Calculated properties

At the ωB97M-V/SMD//B3LYP-D4 level, the Y$_{2}$O$_{3}$ model cluster YF$_{2}$(H$_{2}$O)-OY(OH)$_{2}$(H$_{2}$O) at the second transition state of its yttrium–oxygen bond scission by HCl in aqueous medium (3 further explicit waters, etchant at 1 mol/L, its parts already together, a path on which the metal first binds the new group; at this point: Y-O breaks) shows a Y-O Wiberg bond order (bond to the leaving group) of 0.07, an intrinsic atomic orbital charge on the central Y of 1.46 e and an intrinsic atomic orbital charge on the leaving O of -0.85 e.

At the ωB97M-V/SMD//B3LYP-D4 level, the third transition state in the aqueous cleavage of the Y-O bond of Y(OH)2(H2O)-OSi(OH)3 (a cluster model of a silicate of Y) by H2O2 (keeping its O-O bond) (3 further explicit waters, etchant at 1 mol/L, a path on which the metal first binds the new group; at this point: 2 H transfers) shows a Y-O Wiberg bond order (bond to the leaving group) of 0.33, an intrinsic atomic orbital charge on the central Y of 1.44 e and an intrinsic atomic orbital charge on the leaving O of -0.92 e.

According to ωB97M-V/SMD//B3LYP-D4, the first transition state in the aqueous cleavage of the Y-O bond of YCl2(H2O)-OY(OH)2(H2O) (a cluster model of Y2O3) by HF with H3O⁺ (3 further explicit waters, etchant at 1 mol/L, its parts already together, a path on which the metal first binds the new group; at this point: Y-F forms) has a Y-O Wiberg bond order (bond to the leaving group) of 0.46, an intrinsic atomic orbital charge on the central Y of 1.26 e, an intrinsic atomic orbital charge on the leaving O of -0.81 e and a Y-F Wiberg bond order (forming bond) of 0.09.

At the ωB97M-V/SMD//B3LYP-D4 level, the third transition state in the aqueous cleavage of the Y-O bond of YF2(H2O)-OY(OH)2(H2O) (a cluster model of Y2O3) by HF2⁻ (3 further explicit waters, etchant at 1 mol/L, a path on which the metal first binds the new group; at this point: Y-O breaks) shows a Y-O Wiberg bond order (bond to the leaving group) of 0.08, an intrinsic atomic orbital charge on the central Y of 1.55 e and an intrinsic atomic orbital charge on the leaving O of -0.85 e.

At the ωB97M-V/SMD//B3LYP-D4 level, the intermediate in the aqueous cleavage of the Y-O bond of YF2(H2O)-OY(OH)2(H2O) (a cluster model of Y2O3) by HF with H3O⁺ (3 further explicit waters, etchant at 1 mol/L, its parts already together, a path on which the metal first binds the new group; at this point: with the bond whole and a new group other than water on the metal) shows a Y-O Wiberg bond order (bond to the leaving group) of 0.39, an intrinsic atomic orbital charge on the central Y of 1.49 e and an intrinsic atomic orbital charge on the leaving O of -0.83 e.

According to ωB97M-V/SMD//B3LYP-D4, the first activated complex formed as HF splits the yttrium–oxygen bond of YCl$_{2}$(H$_{2}$O)-OY(OH)$_{2}$(H$_{2}$O) (a cluster mimicking Y$_{2}$O$_{3}$) in aqueous solution (3 further explicit waters, etchant at 1 mol/L, a path on which the metal first binds the new group; at this point: Y-F forms) has a Y-O Wiberg bond order (bond to the leaving group) of 0.47, an intrinsic atomic orbital charge on the central Y of 1.25 e, an intrinsic atomic orbital charge on the leaving O of -0.82 e and a Y-F Wiberg bond order (forming bond) of 0.10.

According to ωB97M-V/SMD//B3LYP-D4, the first transition state in the aqueous cleavage of the Y-O bond of Y(OH)2(H2O)-OSi(OH)3 (a cluster model of a silicate of Y) by H2O2 (keeping its O-O bond) (3 further explicit waters, etchant at 1 mol/L, a path on which the metal first binds the new group; at this point: Y-O forms) has a Y-O Wiberg bond order (bond to the leaving group) of 0.55, an intrinsic atomic orbital charge on the central Y of 1.53 e, an intrinsic atomic orbital charge on the leaving O of -1.01 e and a Y-O Wiberg bond order (forming bond) of 0.08.

At the ωB97M-V/SMD//B3LYP-D4 level, the first intermediate in the aqueous cleavage of the Y-O bond of YF2(H2O)-OY(OH)2(H2O) (a cluster model of Y2O3) by F⁻ (3 further explicit waters, etchant at 1 mol/L, a path on which the metal first binds the new group; at this point: with the bond whole and a new group other than water on the metal) shows a Y-O Wiberg bond order (bond to the leaving group) of 0.40, an intrinsic atomic orbital charge on the central Y of 1.45 e and an intrinsic atomic orbital charge on the leaving O of -0.86 e.

At the ωB97M-V/SMD//B3LYP-D4 level, the first intermediate in the aqueous cleavage of the Y-O bond of Y(OH)2(H2O)-OSi(OH)3 (a cluster model of a silicate of Y) by HF (3 further explicit waters, etchant at 1 mol/L, a path on which the metal first binds the new group; at this point: with the bond whole and a new group other than water on the metal) shows a Y-O Wiberg bond order (bond to the leaving group) of 0.52, an intrinsic atomic orbital charge on the central Y of 1.48 e, an intrinsic atomic orbital charge on the leaving O of -1.00 e and a Y-F Wiberg bond order (new bond) of 0.62.

According to ωB97M-V/SMD//B3LYP-D4, the first transition state in the aqueous cleavage of the Y-O bond of Y(OH)2(H2O)-OSi(OH)3 (a cluster model of a silicate of Y) by HF2⁻ (3 further explicit waters, etchant at 1 mol/L, a path on which the metal first binds the new group; at this point: Y-F forms) has a Y-O Wiberg bond order (bond to the leaving group) of 0.60, an intrinsic atomic orbital charge on the central Y of 1.41 e, an intrinsic atomic orbital charge on the leaving O of -1.02 e and a Y-F Wiberg bond order (forming bond) of 0.10.

According to ωB97M-V/SMD//B3LYP-D4, the first intermediate in the aqueous cleavage of the Y-O bond of YCl2(H2O)-OY(OH)2(H2O) (a cluster model of Y2O3) by HCl (3 further explicit waters, etchant at 1 mol/L, its parts already together, a path on which the metal first binds the new group; at this point: with the bond whole and a new group other than water on the metal) has a Y-O Wiberg bond order (bond to the leaving group) of 0.42, an intrinsic atomic orbital charge on the central Y of 1.09 e and an intrinsic atomic orbital charge on the leaving O of -0.82 e.

According to ωB97M-V/SMD//B3LYP-D4, the third intermediate in the aqueous cleavage of the Y-O bond of Y(OH)2(H2O)-OSi(OH)3 (a cluster model of a silicate of Y) by H2O2 (keeping its O-O bond) (3 further explicit waters, etchant at 1 mol/L, a path on which the metal first binds the new group; at this point: with the bond whole and a new group other than water on the metal) has a Y-O Wiberg bond order (bond to the leaving group) of 0.25, an intrinsic atomic orbital charge on the central Y of 1.36 e and an intrinsic atomic orbital charge on the leaving O of -0.85 e.

According to ωB97M-V/SMD//B3LYP-D4, the first intermediate in the aqueous cleavage of the Y-O bond of Y(OH)2(H2O)-OSi(OH)3 (a cluster model of a silicate of Y) by F⁻ (3 further explicit waters, etchant at 1 mol/L, a path on which the metal first binds the new group; at this point: with the bond whole and a new group other than water on the metal) has a Y-O Wiberg bond order (bond to the leaving group) of 0.41, an intrinsic atomic orbital charge on the central Y of 1.41 e, an intrinsic atomic orbital charge on the leaving O of -1.04 e and a Y-F Wiberg bond order (new bond) of 0.59.

At the ωB97M-V/SMD//B3LYP-D4 level, the second intermediate species formed as HF splits the yttrium–oxygen bond of Y(OH)F(H$_{2}$O)-OY(OH)$_{2}$(H$_{2}$O) (a cluster mimicking Y$_{2}$O$_{3}$) in aqueous solution (3 further explicit waters, etchant at 1 mol/L, a path on which the metal first binds the new group; at this point: with the bond whole and a new group other than water on the metal) shows a Y-O Wiberg bond order (bond to the leaving group) of 0.20, an intrinsic atomic orbital charge on the central Y of 1.48 e and an intrinsic atomic orbital charge on the leaving O of -0.67 e.

According to ωB97M-V/SMD//B3LYP-D4, the fifth transition state in the aqueous cleavage of the Y-O bond of Y(OH)2(H2O)-OY(OH)2(H2O) (a cluster model of Y2O3) by H3PO4 (3 further explicit waters, etchant at 1 mol/L, a path on which the metal first binds the new group; at this point: Y-O breaks) has a Y-O Wiberg bond order (bond to the leaving group) of 0.09, an intrinsic atomic orbital charge on the central Y of 1.59 e and an intrinsic atomic orbital charge on the leaving O of -0.86 e.

At the ωB97M-V/SMD//B3LYP-D4 level, the second intermediate in the aqueous cleavage of the Y-O bond of Y(OH)2(H2O)-OSi(OH)3 (a cluster model of a silicate of Y) by HF (3 further explicit waters, etchant at 1 mol/L, a path on which the metal first binds the new group; at this point: with the bond whole and a new group other than water on the metal) shows a Y-O Wiberg bond order (bond to the leaving group) of 0.28, an intrinsic atomic orbital charge on the central Y of 1.50 e, an intrinsic atomic orbital charge on the leaving O of -0.87 e and a Y-F Wiberg bond order (new bond) of 0.64.

According to ωB97M-V/SMD//B3LYP-D4, the first activated complex formed as HF splits the yttrium–oxygen bond of Y(OH)F(H$_{2}$O)-OY(OH)$_{2}$(H$_{2}$O) (a cluster mimicking Y$_{2}$O$_{3}$) in aqueous solution (3 further explicit waters, etchant at 1 mol/L, a path on which the metal first binds the new group; at this point: Y-F forms) has a Y-O Wiberg bond order (bond to the leaving group) of 0.44, an intrinsic atomic orbital charge on the central Y of 1.56 e, an intrinsic atomic orbital charge on the leaving O of -0.85 e and a Y-F Wiberg bond order (forming bond) of 0.10.

According to ωB97M-V/SMD//B3LYP-D4, the Y$_{2}$O$_{3}$ model cluster Y(OH)F(H$_{2}$O)-OY(OH)$_{2}$(H$_{2}$O) at the second transition state of its yttrium–oxygen bond scission by HCl in aqueous medium (3 further explicit waters, etchant at 1 mol/L, its parts already together, a path on which the metal first binds the new group; at this point: Y-O breaks) has a Y-O Wiberg bond order (bond to the leaving group) of 0.08, an intrinsic atomic orbital charge on the central Y of 1.45 e and an intrinsic atomic orbital charge on the leaving O of -0.86 e.

According to ωB97M-V/SMD//B3LYP-D4, the first intermediate in the aqueous cleavage of the Y-O bond of Y(OH)2(H2O)-OY(OH)2(H2O) (a cluster model of Y2O3) by HF with H3O⁺ (3 further explicit waters, etchant at 1 mol/L, its parts already together, a path on which the metal first binds the new group; at this point: with the bond whole and a new group other than water on the metal) has a Y-O Wiberg bond order (bond to the leaving group) of 0.42, an intrinsic atomic orbital charge on the central Y of 1.51 e, an intrinsic atomic orbital charge on the leaving O of -0.85 e and a Y-F Wiberg bond order (new bond) of 0.61.